{"formula": "anatase O2Ti", "case": "Fe_Ti defect, charge +2, spin 2, about Cs symmetry, nucleus: Ti with 6 O at 1.89 to 2.03 Å, 3.02 Å from the atom with the most spin", "xc": "PBEsol on HSE06 geometries", "remark": "hardly checked against measurements for such a metal; a lower, rearranged state exists", "⁴⁷Ti isotropic hyperfine coupling constant [MHz]": -1.20, "A_dip(⁴⁷Ti) (A∥ = A_iso + 2A_dip) [MHz]": -0.24}